Simulation summary

* thermal atomic layer deposition of iridium from [Ir(C2H4)2(acac)] and CH3OH on the Ir(111) surface, doses: 10 Pa for 2 s then 100 Pa for 10 s, with 5 s purges, acac: acetylacetonate: a mean-field microkinetic model on RPBE//rev-vdW-DF2 (worse than guessing on published processes) (remark: this model missed its lab check; the model has no sink for the precursor's carbon, so any that stays limits growth; no growth of Ir; that may be false, as this functional puts deposition too far uphill) net Ir growth per cycle (100 °C) 0.00 atoms/nm², net Ir growth per cycle (200 °C) 0.00 atoms/nm², net Ir growth per cycle (300 °C) 0.00 atoms/nm², net Ir growth per cycle (400 °C) 0.00 atoms/nm²